DFT results

At the r²SCAN level, Ca8AsP5 (I-4) shows an average interband contribution to Im(ε) in the 800–2500 nm range of 8.9.
According to r²SCAN, YPd₇Zn₅ (Imm2, #44) has an Y-site Vzz of 1.66 ×10²¹ V/m² and a η of the EFG at Y of 0.47.
According to r²SCAN, RbZn(SO₄)Cl (P2₁/c, #14) has a Rb-site Vzz of 2.24 ×10²¹ V/m², a η of the EFG at Rb of 0.82, a magnitude of CQ(Rb) of 7.24 MHz, a Rb NQR frequency ν_NQR (highest line) of 4.00 MHz, a Zn-site Vzz of -2.97 ×10²¹ V/m² and a η of the EFG at Zn of 0.16.
According to r²SCAN, the 193Ir Mössbauer parameters of Y₂Rh₄IrB₄ (Fmmm, #69) has an Ir IS vs. Ir metal of 0.68 mm/s.